Q: What does GGA-PBEsol give for trigonal AlIrPt (space group No. 156)?
A: The resistivity times mean free path, ρλ (in the basal plane) is 7.459 10⁻¹⁶ Ω m² and the resistivity times mean free path, ρλ (along c) is 37.74 10⁻¹⁶ Ω m².

Q: What does GGA-PBE give for γ-MoC (space group P-6m2) (at 12 GPa)?
A: The resistivity times mean free path, ρλ (in the basal plane) is 15.19 10⁻¹⁶ Ω m² and the resistivity times mean free path, ρλ (along c) is 18.40 10⁻¹⁶ Ω m².

Q: What does PBE+D3(BJ) give for 1T-titanium(IV) telluride (at 1 GPa)?
A: The resistivity times mean free path, ρλ (in the basal plane) is 15.24 10⁻¹⁶ Ω m² and the resistivity times mean free path, ρλ (along c) is 44.52 10⁻¹⁶ Ω m².